Computed values

r²SCAN+rVV10 run on AgHg2RhF8 in #10 finished: mean electron effective mass = 0.59 m_e
HSE06 hybrid DFT run on PtI4 in Pbca finished: calculated least direct gap = 1.37 eV, calculated band gap with spin-orbit coupling = 1.10 eV, calculated least direct gap with spin-orbit coupling = 1.10 eV
r2SCAN meta-GGA run on YAg2Ga in P63/mmc finished: wavelength (dip in reflectance) = 690 nm, reflectance (dip in reflectance) = 33 %
r²SCAN+rVV10 run on C7H8ClN3O4 in Cc finished: mean electron effective mass = 4.80 m_e
r2SCAN meta-GGA run on Sr6Zn2Al in #71 finished: magnetisation = 0.002 T, spin polarisation at Fermi level = 2 %
r2SCAN meta-GGA run on CeRuSi in #129 finished: net magnetic moment = 0.42 μB/atom
r2SCAN meta-GGA run on Ca2Ga2Al in #12 finished: states at the Fermi level = 0.40 per eV per atom
r2SCAN meta-GGA run on K2(OH)Br in P21/m finished: calculated band gap = 4.29 eV
r2SCAN meta-GGA run on La2YC6 in #12 finished: daylight through a 10 nm film = 86 %, width of hyperbolic range = 0.00 eV, mean interband ε2 from 800 to 2500 nm = 4.8
r²SCAN+rVV10 run on Hg2CdSe2S in #36 finished: bulk over shear modulus = 4.24, longitudinal sound speed = 3.23 km/s, transverse sound speed = 1.37 km/s, mean sound speed = 1.55 km/s, Debye temperature = 152 K, minimum lattice thermal conductivity = 0.36 W/(m K)
r2SCAN meta-GGA run on CaMgPt2P2 in Pmc21 finished: field gradient Vzz (Ca) = 1.54 ×10²¹ V/m², field gradient's asymmetry (Ca) = 0.29, quadrupole coupling size (Ca) = 1.52 MHz, highest NQR line (Ca) = 0.323 MHz, field gradient Vzz (Mg) = -0.79 ×10²¹ V/m², field gradient's asymmetry (Mg) = 0.53
r²SCAN+U run on ScUF6 in Fm-3m finished: nearest neighbours (Sc–F) = 2.02 Å, nearest neighbours (U–F) = 2.33 Å
r2SCAN meta-GGA run on Ti2V4Al3 in C2/m (remark: metallic, and in good metals electrons carry most of the heat) finished: bulk over shear modulus = 1.78, longitudinal sound speed = 6.74 km/s, transverse sound speed = 3.83 km/s, mean sound speed = 4.25 km/s, Debye temperature = 511 K, minimum lattice thermal conductivity = 1.3 W/(m K)
r2SCAN meta-GGA run on La2Ir5P3 in #72 finished: nearest neighbours (Ir–P) = 2.34 Å, nearest neighbours (La–Ir) = 3.11 Å
r²SCAN+rVV10 run on NaTlTiCl6 in #149 finished: mean Bader basin volume (Na) = 9.0 Å³, mean Bader basin volume (Tl) = 32.0 Å³, mean Bader basin volume (Ti) = 8.3 Å³, mean Bader basin volume (Cl) = 32.6 Å³
r2SCAN meta-GGA run on Ti3Ir4Zn in Pmma finished: interband ε2 (0.5 eV) = 49, interband ε2 (0.75 eV) = 32, interband ε2 (1 eV) = 30, interband ε2 (1.25 eV) = 27, interband ε2 (1.5 eV) = 24, interband ε2 (2 eV) = 25
r²SCAN shifted to the HSE06 gap run on spinel CoRh2S4 finished: refractive index at long wavelengths = 3.95, electronic permittivity = 15.6, refractive index at 589 nm = 3.11, onset of direct absorption at 1 per μm = 1.57 eV, calculated onset above band gap = 0.13 eV, onset of direct absorption at 10 per μm = 1.66 eV
r2SCAN meta-GGA run on BaLaBS4 in #11 finished: mean Bader charge (Ba) = 1.53 e, mean Bader charge (La) = 1.93 e, mean Bader charge (B) = 1.58 e, mean Bader charge (S) = -1.26 e
r2SCAN meta-GGA run on Mg3CuAg2 in #123 finished: unscreened plasma energy of free electrons = 8.34 eV, least unscreened plasma energy over polarisations = 8.17 eV, lowest plasmon = 9.01 eV, plasmonic quality −ε1/ε2 at 633 nm = 0.62, sunlight absorbed by an opaque piece = 18 %, daylight through a 10 nm film = 20 %
r2SCAN meta-GGA run on CuPtSnS4 in #74 finished: colour CIELAB (L*) = 67, colour CIELAB (a*) = -2, colour CIELAB (b*) = 5, colour CIELAB (C*) = 5
r²SCAN+rVV10 run on Ba4SnAt4 in #12 finished: field gradient Vzz (Sn) = 3.08 ×10²¹ V/m², field gradient's asymmetry (Sn) = 0.11
r2SCAN meta-GGA run on SmTbO2Te in #107 finished: formation energy = -3.25 eV/atom
r²SCAN+rVV10 run on Ca3PbPo4 in Pmmm finished: formation energy = -1.29 eV/atom
r2SCAN meta-GGA run on TaFeGe in Pnma finished: volume = 14.5 Å³/atom